{"formula": "H2 adsorbed on Ru(0001) precovered with 1.3 (EtCp) per nm²", "case": "1.59 nm² cell", "xc": "RPBE//rev-vdW-DF2", "remark": "the same calculation in rev-vdW-DF2 missed its lab check on clean surfaces; an adsorbed state may be short-lived; it may split as it lands; the clean surface's cell may differ in width", "shift in adsorption energy vs. the clean surface (positive if weaker) [eV]": 0.02}
{"formula": "HCOO on Cp-precovered Mo(110) (2.3 Cp/nm²)", "case": "1.75 nm² cell", "xc": "r2SCAN+rVV10//rev-vdW-DF2", "remark": "the same calculation in rev-vdW-DF2 missed its lab check on clean surfaces; the clean surface's cell may differ in width", "shift in adsorption energy vs. the clean surface (positive if weaker) [eV]": -0.11}